Simulation summary

* hydrogenated amorphous silicon carbonitride (a-SiCN:H, 21 at.% H, Si46N32C26H28 cell), one Kr atom, at one cell's bottleneck, in a ring of 6 Si, 3 C and 3 N atoms, centred 0.7 Å from the nearest atom of the undisturbed glass, closest contact Kr to H 2.34 Å: rev-vdW-DF2 on r2SCAN+rVV10 geometries (remark: not checked against measurements; the glass is a bond-switching model; bonds of the glass change; counted from a lower form of the glass) percolation barrier for diffusion through the glass, measured from the deepest site 5.48 eV
* amorphous Al2SiO5, one He atom, at one cell's bottleneck, in a ring of 3 Al, 2 Si and 5 O atoms, centred 1.78 Å from the nearest atom of the undisturbed glass, closest contact He to O 2.06 Å: r2SCAN+rVV10 (remark: not checked against measurements; a learned potential made the glass; counted from a lower form of the glass) percolation barrier for diffusion through the glass, measured from the deepest site 1.02 eV